| crystal | space group | functional | mixing energy relative to HfZrS4 and TiZrS4 in the C2/c structure [meV/atom] |
|---|---|---|---|
| HfTiZr2S8 | C2 | MACE-MPA-0+D3(BJ) (machine-learned potential) | 3.230 |